Computed values

[vdW-DF3-opt2] Cd3Hg2SeTe4 in Imm2, (100) surface, 4.6 Å film (remark: doubtful: it includes the strain energy of another functional's geometry): surface energy γ = 0.26 J/m2
[PET-MAD-S 1.6 (machine-learned potential)] hexagonal GeHf₂N(112̄0) slab in P6₃/mmc, #194, thickness t = 6.4 Å: surface energy γ = 1.97 J/m2
[HISS] monoclinic AsAuSn(100) slab in C2, #5, thickness t = 13.3 Å (remark: doubtful: it includes the strain energy of another functional's geometry): surface energy γ = 0.61 J/m2
[DFT (PBEsol)] tetragonal Ni₆SnTe₂(100) slab in I4mm, #107, thickness t = 3.7 Å: surface energy γ = 1.34 J/m2
[r²SCAN+SOC] hexagonal Ca₂Ir₃V(101̄0) slab in P6₃/mmc, #194, thickness t = 14.2 Å (remark: doubtful: it includes the strain energy of another functional's geometry): surface energy γ = 1.61 J/m2
[r2SCAN meta-GGA] CaCuPtGe2 in I-4m2, (100) surface, 4.2 Å film: surface energy γ = 0.93 J/m2
[r2SCAN meta-GGA] monoclinic Hf₅N₅Ti(100) slab in C2/m, #12, thickness t = 14.1 Å: surface energy γ = 2.99 J/m2
[rev-vdW-DF2] Sc3Pt2Ag3 in P-62m, (10-10) surface, 12.5 Å film (remark: doubtful: it includes the strain energy of another functional's geometry): surface energy γ = 1.88 J/m2
[r2SCAN meta-GGA] orthorhombic NiRb₂S₂(010) slab in Immm, #71, thickness t = 10.7 Å: surface energy γ = 0.66 J/m2
[r²SCAN+rVV10] CaAl2Si2-type As₂BaMg₂(112̄0) slab, thickness t = 6.7 Å: surface energy γ = 0.89 J/m2
[MEAM (force field)] monoclinic Cu₇Pt₃(010) slab in C2/m, #12, thickness t = 7.5 Å: surface energy γ = 1.73 J/m2
[HSEsol] AgCuNiSn in Ama2, (010) surface, 13.4 Å film (remark: doubtful: it includes the strain energy of another functional's geometry): surface energy γ = 1.04 J/m2
[r²SCAN+rVV10] monoclinic BiCl₆CuTl(100) slab in C2, #5, thickness t = 10.4 Å (remark: doubtful: it includes the strain energy of another functional's geometry): surface energy γ = 0.23 J/m2
[HSE06 hybrid DFT] tetragonal GeTiY(100) slab in I4/mmm, #139, thickness t = 4.0 Å (remark: doubtful: it includes the strain energy of another functional's geometry): surface energy γ = 1.57 J/m2
[r²SCAN+rVV10] tetragonal AgPdY₂(110) slab in P4/mmm, #123, thickness t = 14.9 Å: surface energy γ = 1.22 J/m2
[BEEF-vdW] HfNi6Ge6 in P6/mmm, (10-11) surface, 3.8 Å film (remark: doubtful: it includes the strain energy of another functional's geometry): surface energy γ = 1.25 J/m2